Calculated properties

Compound & Symmetry & Functional & Remark & Result \\
\hline
NiCr4AgSe8 & F-43m & PET-OMat-S (machine-learned potential) & without LO-TO splitting & highest optical phonon frequency at Γ 270 cm⁻¹ \\
Cu2VNb2 & Fmmm & DFT-PBEsol & doubtful: it relaxed to a cell whose proportions differ from the given one's by over 8% & electronic density of states near the Fermi level (within about 0.4 eV) 0.670 states/eV per atom \\
CsNa2I3 & P-3m1 & PBEsol0 & - & elastic modulus C33 25.43 GPa; elastic modulus C44 10.80 GPa; Poisson's ratio νH in the Hill approximation 0.286; longitudinal acoustic velocity (polycrystalline average) 2.461 km s⁻¹; vt (polycrystal) 1.347 km s⁻¹; Debye temperature from elastic constants 131.6 K \\
Ba2Cu2HfSe4S & Cm & SOGGA & - & mean atomic volume 23 Å3/atom \\